Simulation summary

According to transition-state theory on RPBE with PBEsol's prefactor, a single Cu adatom on a single pseudomorphic layer of Ir on Rh(111) (remark: not checked against measurements; the added element's arrangement is assumed; only a scale, as the barrier is under 3 kT) has an adatom hop rate per path along the easy diffusion direction at 250 °C of 1.2e+11 s⁻¹ and an adatom hop rate per path along the easy diffusion direction at 400 °C of 2.3e+11 s⁻¹.
At the transition-state theory on RPBE with r²SCAN+rVV10's prefactor level, a single Ru adatom on the W(110) surface alloy with 25 at.% Ir in the outermost layer (remark: not checked against measurements; the added element's arrangement is assumed) shows an adatom hop rate per path along the easy diffusion direction at 25 °C of 6.2e-05 s⁻¹, an adatom hop rate per path along the easy diffusion direction at 100 °C of 0.13 s⁻¹, an adatom hop rate per path along the easy diffusion direction at 250 °C of 740 s⁻¹ and an adatom hop rate per path along the easy diffusion direction at 400 °C of 92000 s⁻¹.
At the transition-state theory on PBEsol level, a single Cu adatom on one layer of pseudomorphic Co on Cu(111) (remark: not checked against measurements; the added element's arrangement is assumed; only a scale, as the barrier is under 3 kT) shows an adatom hop rate per path along the easy diffusion direction at 25 °C of 2.3e+11 s⁻¹, an adatom hop rate per path along the easy diffusion direction at 100 °C of 3.6e+11 s⁻¹, an adatom hop rate per path along the easy diffusion direction at 250 °C of 5.9e+11 s⁻¹ and an adatom hop rate per path along the easy diffusion direction at 400 °C of 7.7e+11 s⁻¹.
According to transition-state theory on PBEsol with r²SCAN+rVV10's prefactor, a single Cu adatom on the Mo(110) surface alloy with 25 at.% Ni in the outermost layer (remark: not checked against measurements; the added element's arrangement is assumed) has an adatom hop rate per path along the easy diffusion direction at 25 °C of 1500 s⁻¹, an adatom hop rate per path along the easy diffusion direction at 100 °C of 110000 s⁻¹, an adatom hop rate per path along the easy diffusion direction at 250 °C of 1.5e+07 s⁻¹ and an adatom hop rate per path along the easy diffusion direction at 400 °C of 2.2e+08 s⁻¹.
At the transition-state theory on r²SCAN+rVV10 with PBEsol's prefactor level, a single Ru adatom on Co_1ML/Ru(0001) (pseudomorphic) (remark: not checked against measurements; a lower site may have been missed; the adatom is metastable, as it's lower once it enters or rearranges the surface; it's partly embedded in the top layer; the program warned about an electronic state; functionals disagree on its spin; the added element's arrangement is assumed) shows an adatom hop rate per path along the easy diffusion direction at 25 °C of 150000 s⁻¹, an adatom hop rate per path along the easy diffusion direction at 100 °C of 5e+06 s⁻¹, an adatom hop rate per path along the easy diffusion direction at 250 °C of 2.8e+08 s⁻¹ and an adatom hop rate per path along the easy diffusion direction at 400 °C of 2.6e+09 s⁻¹.
According to transition-state theory on r²SCAN+rVV10 with RPBE's prefactor, a single Ru adatom on the Co(0001) surface alloy with 25 at.% Zr in the outermost layer (remark: not checked against measurements; the added element's arrangement is assumed) has an adatom hop rate per path along the easy diffusion direction at 25 °C of 0.21 s⁻¹, an adatom hop rate per path along the easy diffusion direction at 100 °C of 110 s⁻¹, an adatom hop rate per path along the easy diffusion direction at 250 °C of 130000 s⁻¹ and an adatom hop rate per path along the easy diffusion direction at 400 °C of 6.4e+06 s⁻¹.
According to transition-state theory on PBEsol with r²SCAN+rVV10's prefactor, a single Ir adatom on Ta(110) under 3% of biaxial compression (remark: not checked against measurements) has an adatom hop rate per path along the easy diffusion direction at 25 °C of 0.50 s⁻¹, an adatom hop rate per path along the easy diffusion direction at 100 °C of 160 s⁻¹, an adatom hop rate per path along the easy diffusion direction at 250 °C of 110000 s⁻¹ and an adatom hop rate per path along the easy diffusion direction at 400 °C of 4.2e+06 s⁻¹.